First-principles data

Within BEEF-vdW, tellurium on the chlorine site (TeCl) (1-fold site) in Cl10 K4 O1 Ru2 (I4/mmm) (1 in 20) (remark: doubtful: it includes the strain energy of another functional's geometry) is found to have a substitution energy E_sub of 2.44 eV.
Within HSE06, neutral molybdenum on the platinum site (MoPt) in Mo6 Ni1 Pt1 (P4/mmm) (32-atom cell) is found to have a near-Fermi-level density of states (DOS, window half-width ≈ 0.4 eV) of 0.703 states/eV per atom.
Within HSE06, Pd2 Y3 Zn1 (P4/mmm) is found to have a near-Fermi-level density of states (DOS, window half-width ≈ 0.4 eV) of 0.554 states/eV per atom.
Within GGA-PBEsol, Al5 Co4 Pd1 (P4/mmm) is found to have a near-Fermi-level density of states (DOS, window half-width ≈ 0.2 eV) of 0.366 states/eV per atom, a Voigt–Reuss–Hill shear modulus of 107.4 GPa, a Hill-averaged Young's modulus of 270.8 GPa, a C11 of 325.2 GPa, a C12 of 101.3 GPa and a C13 of 144.6 GPa.
Within r²SCAN, neutral aluminum on the gold site (AlAu) in Ag7 Al1 Au3 (P3) (33-atom cell, from the pure elements) is found to have an E_form of -0.22 eV.
Cd substituting for Ni in BaNiO3 (P63mc) (1 in 6) was studied in GGA-PBEsol, where its unit cell dimension a equals 5.589 Å, its c equals 4.994 Å, its doped-site bond distance d_avg, averaged over the 6 nearest neighbours equals 2.215 Å and its per-atom volume change ΔV/V_0 equals 4.275 %.
Within BEEF-vdW, Al1 B2 Ga1 P4(010) surface (Cm) (7.0 Å film) is found to have an ionization potential of 5.75 eV.
A neutral cesium vacancy (VCs) in Cl6 Cs2 Zr1 (Fm-3m) (36-atom cell) was studied in HSE06, where its total spin moment m_s of the cell equals 1 μ_B and its highest spin magnetic moment among all atomic sites equals 0.057 μ_B.
Within GGA-PBEsol, Al1 Cu2 Ga1 Se4 (I-42m) is found to have a computed largest E_g near the Fermi energy of 0.205 eV and a computed HOMO-LUMO energy gap ΔE_HL of 0.205 eV. As measured, CuAl0.5Ga0.5Se2 (alloy) has a band gap of 2.21 eV (single crystal, 10 K, from A exciton series, wavelength-modulated reflectivity).
The (001) surface of Ru5Ir6Co (Immm) (17.0 Å film) was studied in GGA-PBEsol, where its net spin moment equals 0.03 μB per atom.
Within r²SCAN, C3 Mo2 W4(010) surface (Cm) (13.5 Å film) is found to have a γ_surf of 3.21 J/m^2.
Neutral scandium on the vanadium site (Sc_V) in Al8 Sc1 V4 (I4/mmm) (26-atom cell) was studied in r²SCAN (remark: doubtful: the cells may be in different spin or electronic states, so their differences needn't come from the stated change), where its near-Fermi-level density of states (DOS, window half-width ≈ 0.4 eV) equals 0.523 states/eV per atom.